## Hf5Te4 [I4/m], Na substituting for Hf (12-fold site), 1 in 15
DFT (r2SCAN) results
length of lattice vector a: 10.68 Å
lattice constant c: 3.860 Å
average nearest-neighbor distance at the 12-coordinate dopant site: 3.125 Å
volumetric strain based on volume per atom: 1.018 %

## Cd2MgSe3 [P1]
hybrid DFT (HSE06) results
computed largest gap near EF: 2.025 eV
computed E_gap (HOMO-LUMO): 2.025 eV

## IrScLu5O12 [P1]
hybrid DFT (HSE06) results
computed bandgap energy: 2.02 eV

## Fe6Co2Pd3Ni [P4mm]
MACE-MPA-0 (machine-learned potential) results
bulk modulus: 166 GPa

## BaNi2SnSb [P4/nmm], (100) surface, 6.8 Å film
hybrid DFT (HSE06) results
WF: 3.38 eV

## La2O [P4/mmm], (110)-oriented surface, t_film = 10.2 Å
DFT (r2SCAN) results
E_surf: 0.70 J/m²

## Al2HfMg [P4/mmm], substitutional Ag on the Mg site, on 1 of 8 sublattice sites
r²SCAN+SOC results
electronic DOS in a window of about ±0.4 eV centered on the Fermi energy: 0.292 states/eV per atom

## MoVO5 [P4/n], substitutional W on the Mo site, on 1 of 4 sublattice sites
DFT (PBEsol) results
length of lattice vector a: 6.592 Å
average nearest-neighbor distance at the 4-coordinate dopant site: 1.779 Å
volumetric strain based on volume per atom: 0.513 %